VTiO4 [Imm2]
functional: WC
remark: doubtful: it includes the strain energy of another functional's geometry
formation energy: -2.69 eV/atom

Ni8CoFe2Mn [C2/m], uniaxial [100] strain of -1%
functional: GGA-PBE
volume per atom: 11.1 A^3/atom

YCl3, ultrathin sheet
functional: GGA-PBEsol
valence band maximum below the vacuum level: 8.34 eV

Ti2TaBa3O9 [P4/mmm]
functional: MACE-MPA-0 (machine-learned potential)
remark: without LO-TO splitting
ω_max(Γ): 555 cm^-1